Pb2SeTe (P4/nmm), (101)-oriented surface, 8.4 Å slab by r2SCAN+rVV10 (remark: doubtful: it includes the strain energy of another functional's geometry) => surface energy 0.45 J/m2
LiH2AsOF6 (Imma), neutral missing H atom (v_H), supercell of 44 atoms by HSE06 hybrid DFT (remark: doubtful: differences from other cells or methods may come from unequal k-meshes, smearings or other settings) => largest spin moment on one atom 0.416 μB
Sb2AsS2 (C2/m), Fe-on-Sb substitution (Fe_Sb) (3-fold site), sublattice concentration 1/12 by rVV10 => substitution energy 1.78 eV
InGaSeTe (P63mc), atomically thin sheet, number of layers: 2 by rVV10 => cleavage energy 0.34 J/m2
BaSrRu2Te2O12 (C2) by r2SCAN+rVV10 => net moment 0.22 μB/atom
Y4RuIr intermetallic (C2/c), neutral missing Ru atom (v_Ru), supercell of 24 atoms by r2SCAN+SOC => density of states within about 0.4 eV of the Fermi level 0.842 states/eV per atom
Ti3Ni3GeSi2, (10-10) film, about 10 Å thick (on the ordered crystal's own axes), with Sn for the outermost Si by DFT (PBEsol) => work function 3.99 eV
Sn (P63/mmc) by r2SCAN meta-GGA => lattice constant a 4.634 Å, lattice constant c 15.20 Å, density 5.579 g/cm³, mean distance to the nearest neighbour 2.838 Å, shortest distance between two atoms other than H 2.835 Å; vs experiment: Sn (β (white), I41/amd): density = 7290 kg/m³ (293 K)
Au4In2SnSb (gold indium tin antimonide) (Pmm2) by r2SCAN+D3(BJ)-ATM (remark: doubtful: the cell and its end members may not have kept one structure) => energy of mixing from Au4In3Sb and Au4Sn3Sb in the Pmm2 structure 4.112 meV/atom
Mg3La3AuIn2 intermetallic (P31m), neutral missing La atom (v_La), supercell of 27 atoms by optB86b-vdW => density of states within about 0.4 eV of the Fermi level 0.900 states/eV per atom
Pt2Ni2Cu5Al intermetallic (C2), Au-on-Cu substitution (Au_Cu) (next to 2 Al, 6 Cu, 2 Ni and 2 Pt), sublattice concentration 1/15 by r2SCAN meta-GGA => substitution energy 0.24 eV
Y2FeNiGe4 (yttrium iron nickel germanide) (Amm2) by MACE-MPA-0 (machine-learned potential) => lowest optical phonon at the zone centre (negative if imaginary) 29.37 cm⁻¹
Mg2Sc3MnS8 (magnesium scandium manganese sulfide) (R-3m), Na-on-Mg substitution (Na_Mg), sublattice concentration 1/4 by PET-OMat-S (machine-learned potential) => substitution energy 1.12 eV
Zr4CoNiPt2 intermetallic (Pm) by r2SCAN meta-GGA => volume 17.8 Å³/atom
ThAu2Si2 (thorium gold silicide) (I4/mmm), (100)-oriented surface, 8.6 Å slab by DFT (PBEsol) => surface energy 1.34 J/m2
Bi2SSe2, neutral missing Se atom (v_Se) (3-fold site) in a sheet, supercell of 35 atoms by WC (remark: doubtful) => ionization energy 5.66 eV